According to r2SCAN+rVV10+SOC, La4Ni3Bi8 (space group P-4m2) has an electronic DOS in a window of about ±0.4 eV centered on the Fermi energy of 0.652 states/eV per atom. At the optB86b-vdW level, the (100) surface of CaAlSiN<sub>3</sub> (space group P2<sub>1</sub>) (14.7 Å film) shows a conduction band minimum below the vacuum level of 1.76 eV. According to BEEF-vdW, Os substituting for Ru (site 1 of 3) in Sc6Ru5Fe (space group C2/m) (1 in 10) (remark: doubtful: it includes the strain energy of another functional's geometry) has a ΔE<sub>sub</sub> of 0.27 eV. At the r2SCAN level, the (11-20) surface of AuSn<sub>2</sub>Bi (space group R-3m) (8.5 Å film) shows a calculated bandgap of 0.00 eV. At the LDA level, Nb replacing Bi (Nb<sub>Bi</sub>) (site 2 of 2) in GeBi<sub>4</sub>Te<sub>7</sub> (space group P-3m1) (1 in 12) (remark: doubtful: it includes the strain energy of another functional's geometry) shows a ΔE<sub>sub</sub> of 0.80 eV. At the r2SCAN level, MnSnNi6 (space group Fm-3m) shows a formation energy from the elements of -0.14 eV atom⁻¹. At the HSE06 level, Pd<sub>5</sub>Cu<sub>5</sub>B<sub>2</sub> (space group F-43m) shows an electronic DOS in a window of about ±0.4 eV centered on the Fermi energy of 0.224 states/eV per atom. According to HISS+SOC, Ta<sub>4</sub>Se<sub>3</sub>S<sub>3</sub> (space group Pm) has an electronic DOS in a window of about ±0.4 eV centered on the Fermi energy of 0.268 states/eV per atom.